DFT results

an InPd(001) slab (P213, no. 198) (5.2 Å film) was studied in r2SCAN+D3(BJ)-ATM, where its work function equals 4.5 eV. Al2PAs (P21/m, no. 11) was studied in r2SCAN+D4, where its hole mass (harmonic mean over directions) equals 0.210 m_e. Within HSE, a full-Heusler Co2CrGe(110) slab (6.0 Å film) is found to have a computed band gap of 0.0 eV. Within AM05, Zn substituting for Pt (Zn_{Pt}) in Pt2Si (I4/mmm, no. 139) (1 in 16) is found to have a density of states within about 0.4 eV of the Fermi level of 0.326 states/eV per atom. Within MACE-MPA-0 (machine-learned potential), a neutral missing W atom (v_{W}) in WTi4C4N (R-3m, no. 166) (40-atom cell, from the pure elements) is found to have a defect formation energy of 4.9 eV. Within PBEsol+D3(BJ), F substituting for B (F_{B}) in AlB2 (P6/mmm, no. 191) (1 in 36) is found to have a density of states within about 0.4 eV of the Fermi level of 0.127 states/eV per atom. Within GGA-PBEsol, CrZrCN (R3m) (remark: not the ground state) is found to have a density of states within about 0.2 eV of the Fermi level of 0.599 states/eV per atom, a mean Fermi velocity of 2.946 10⁵ m/s, a spin polarisation near the Fermi level of 52.41 %, a shear modulus (Hill average) of 159.2 GPa, a Young's modulus (Hill average) of 389.4 GPa and an elastic constant C11 of 443.1 GPa. Bi substituting for Mo (Bi_{Mo}) (next to 2 S and 4 Te) in Mo3TiS2Te6 (Pm, no. 6) (1 in 6) was studied in rVV10, where its density of states within about 0.4 eV of the Fermi level equals 0.628 states/eV per atom. Within HISS, Sc substituting for Zr (Sc_{Zr}) (next to 12 Al and 4 Zr) in Al8Zr3Y (R3m, no. 160) (1 in 12) is found to have a density of states within about 0.4 eV of the Fermi level of 0.292 states/eV per atom. a Zn3NiPt(001) slab (C2/c, no. 15) (8.6 Å film) was studied in SG4, where its density of states within about 0.2 eV of the Fermi level equals 0.404 states/eV per atom. Within HSE, Ir substituting for Nb (Ir_{Nb}) in ilmenite-type NbLiO3 (R-3, no. 148) (1 in 8) is found to have a substitution energy of 8.5 eV. PtTa (Pmma, no. 51) was studied in MS0, where its density of states within about 0.2 eV of the Fermi level equals 0.754 states/eV per atom and its mean Fermi velocity equals 4.068 10⁵ m/s. Zn2CdMgS4 (P3m1, no. 156) was studied in GGA-PBEsol, where its bulk modulus equals 67 GPa. Within r²SCAN, a PtTa5(010) slab (Cmmm, no. 65) (13.5 Å film) is found to have a computed band gap of 0.0 eV. P substituting for Si (P_{Si}) (site 4 of 5) in Mo3Si5C8 (R3m, no. 160) (5% P) was studied in r²SCAN, where its lattice constant a equals 3.090 Å, its lattice constant c equals 65.31 Å, its mean distance from the doped site to its 4 nearest neighbours equals 1.824 Å and its change in volume per atom equals -0.347 %. BaAu2VSe4 (I222) was studied in BEEF-vdW, where its net moment equals 0.1 μB per atom. Zn substituting for In (site 2 of 5) in Sr2MgIn7 (P-4m2) (1 in 28) was studied in GGA-PBEsol, where its substitution energy equals 0.0 eV. Zr3Lu4O12 (P1, no. 1) was studied in MACE-MPA-0 (machine-learned potential), where its shear modulus (Hill average) equals 76.65 GPa, its Young's modulus (Hill average) equals 200.6 GPa and its Poisson's ratio (Hill average) equals 0.309. Within r²SCAN, Cr3KS5 (C2/m, no. 12) (remark: not the ground state) is found to have a largest spin moment on one atom of 2.930 μB. Within DFT-LDA, NiV (P4/mmm, no. 123) is found to have a density of states within about 0.2 eV of the Fermi level of 0.915 states/eV per atom and a mean Fermi velocity of 3.673 10⁵ m/s. Within MS2, a neutral missing F atom (v_{F}) in PbMg2F6 (P-31m, no. 162) (27-atom cell) is found to have a net spin moment of the cell of 1 μB and a largest spin moment on one atom of 0.406 μB. a Mo4W8V(10-11) slab (R-3m, no. 166) (11.4 Å film) was studied in optPBE-vdW, where its work function equals 4.3 eV. Within r²SCAN, SnGaBiTe (R3m, no. 160) is found to have a density of states within about 0.2 eV of the Fermi level of 0.056 states/eV per atom. Within r2SCAN+rVV10, a neutral missing N atom (v_{N}) (next to 4 Ti and 2 Zr) in ZrTi2CrN4 (P4/mmm, no. 123) (32-atom cell, from the pure elements) is found to have a defect formation energy of 3.3 eV.